Simulation summary

## Ba2Cd2Cu4ZnHg in C222, orthorhombic
GGA-PBEsol results
mean bond length at the Hg site for 4-fold coordination: 2.774 Å

## Zn2HgTe3 in I212121, orthorhombic
r²SCAN results
mean bond length at the Hg site for 4-fold coordination: 2.857 Å

## BeCd2Hg2Te5 in P1, triclinic
r²SCAN results
mean bond length at the Hg site for 4-fold coordination: 2.845 Å

## Cd2SnHgS2Te2 in Cm, monoclinic
r²SCAN results
mean bond length at the Hg site for 4-fold coordination: 2.723 Å
mean bond length at the Sn site for 4-fold coordination: 2.864 Å

## Zn2Hg2Se2STe in Pm
r²SCAN results
mean bond length at the Hg site for 4-fold coordination: 2.690 Å
mean bond length at the Zn site for 4-fold coordination: 2.485 Å

## Cd4ZnHgSe6 in Cm, monoclinic
r²SCAN results
mean bond length at the Hg site for 4-fold coordination: 2.684 Å
mean bond length at the Zn site for 4-fold coordination: 2.501 Å

## Mg2BeHgZn2Te6 in C2, monoclinic
HSE results
mean bond length at the Hg site for 4-fold coordination: 2.833 Å
mean bond length at the Be site for 4-fold coordination: 2.471 Å

## BeCdHg3Te5 in P1, triclinic
r²SCAN results
mean bond length at the Hg site for 4-fold coordination: 2.844 Å

## CdHgZn2Se3Te in P1, triclinic
HSE results
mean bond length at the Hg site for 4-fold coordination: 2.715 Å

## Cd3HgZn2Se6 in P1, triclinic
r²SCAN results
mean bond length at the Hg site for 4-fold coordination: 2.672 Å

## ZnCd2HgSe4 in Cm, monoclinic
r²SCAN results
mean bond length at the Hg site for 4-fold coordination: 2.661 Å
mean bond length at the Zn site for 4-fold coordination: 2.498 Å